| Crystal | Space group | Case | Theory | Result |
|---|---|---|---|---|
| Ti3TaSi3Ge | Pm | - | DFT (PBE) | calculated density 6.514 g/cm^3; average distance from each atom to its closest neighbor 2.504 Å; lattice parameter a 5.057 Å; b-axis lattice constant 3.646 Å; c-axis length 7.104 Å; β (conventional cell) 110.5 deg |
| Cd1 Se1 Te2 Zn2 | Cm | +2.4% biaxial strain in the (010) plane | r2SCAN meta-GGA | cell volume per atom 29.4 Å3/atom |
| Ag1 Cl2 Cu1 | P3m1 | +3.6% biaxial strain in the (0001) plane, other dimensions held | AM05 | reciprocal of the direction-averaged inverse hole effective mass 1.199 mₑ; strain energy per atom 11.93 meV atom⁻¹; mean in-plane stress σ$_{∥}$ (positive = tensile) 2.210 GPa |
| Ge2 Na1 Zn2 | I4/mmm | +2% uniaxial strain along [001] | DFT-LDA | cell volume per atom 18.0 Å3/atom |